First-principles data

Ba2Hf13O22 (barium hafnium oxide) (space group Cmce, No. 64) by r2SCAN+rVV10 => volume per atom 13.0 Å3/atom
magnesium zirconate (space group Amm2, No. 38) by HSE06 hybrid DFT => calculated Eg^dir 4.028 eV, median energy of optical transitions 10.04 eV
Mg3Lu4Al intermetallic (space group P4/mmm, No. 123) by WC => density of states within about 0.2 eV of the Fermi energy 0.838 states/eV per atom
MgBi2O4 (magnesium bismuth oxide) (space group C2/m, No. 12), under 6 GPa by LAK => mh* (harmonic average over directions) 0.886 m_0
ZnIn2 intermetallic (space group Fm-3m, No. 225) by PET-OMat-S (machine-learned potential) => ΔEf 0.03 eV atom⁻¹
Zr6FeCd5 intermetallic (space group Immm, No. 71), under 4 GPa by HSE06 hybrid DFT => calculated band gap Eg 0.00 eV
Cu2CoS3 (copper cobalt sulfide) (space group Pmmn, No. 59) by r2SCAN meta-GGA => volume per atom 17.9 Å3/atom
InB6As7 (space group R3, No. 146) by GW (G0W0 from HSE06) => calculated band gap Eg 2.02 eV
silver indium telluride (space group Pca2_1, No. 29) by B1WC => strong-absorption edge at α = 10 × 10⁴ cm⁻¹ 1.763 eV, reflectance at 589 nm 33.30 %, index of refraction at 589 nm 3.407, 589 nm extinction coefficient 1.005, index of refraction at 193 nm 1.732, 193 nm extinction coefficient 2.106 [lab value: AgInTe2 (chalcopyrite, I-42d): refractive index = 3.4]
BaSrMgS2I2 (space group I4mm) by vdW-DF-cx => calculated band gap Eg 2.27 eV
CaRhIn2 intermetallic (space group Cmcm, No. 63) by SevenNet-l3i5 (machine-learned potential) => volume per atom 22.8 Å3/atom
CClAs (space group I4mm), at 1.5 GPa by rVV10 (remark: doubtful) => mh* (harmonic average over directions) 0.941 m_0